First-principles data

With PBEsol, we obtain for monoclinic Ga$_7$AlP$_3$As$_5$ (space group Cm) an a-axis length of 13.09 Å, a lattice parameter b of 3.946 Å, a unit-cell parameter c of 13.66 Å, a theoretical density of 4.697 g/cm³, a nearest-neighbor distance averaged over all atoms of 2.392 Å and a ∠(a, c) of the conventional cell of 100.1 °.

Calculations on Rb2GeS3 (space group C2/m) (+0.5% biaxial strain in the (100) plane) with PBE yield an a-axis length of 13.77 Å, a lattice parameter b of 7.037 Å, a unit-cell parameter c of 9.931 Å, a theoretical density of 2.892 g/cm³, a nearest-neighbor distance averaged over all atoms of 2.608 Å and a minimum distance from S to its nearest neighbors of 2.187 Å.